Calculated properties

r2SCAN+rVV10 predicts that HfWSSe3 in P3m1 has a ρ of 7.927 g/cm^3, an average nearest-neighbor distance of 2.561 Å, a lattice parameter a of 3.445 Å, a cell length c of 12.87 Å and an average distance from the Hf site to its 6 nearest neighbors of 2.583 Å.